Simulation summary

crystal & system & theory & remark & oxygen-17 quadrupolar coupling C_Q [MHz] \\
\hline
glassy In$_2$O$_3$ & O atom (bonded to 4 In; to 3 In without the defect; 2.72 Å from the defect) at an O vacancy with one H 3.3 Å away (charge -1; as H on metal; the missing O was bonded to 3 In; the metals nearest to the vacant site are In at 1.4 Å, In at 1.9 Å, In at 2.3 Å, In at 3.1 Å and In at 3.8 Å) & HSE06 on r2SCAN geometries & such values missed their lab check; a learned potential made the glass; metals trap two of the electrons, and in HSE06 such forms are almost never as stable as charge +1 & 3.92 \\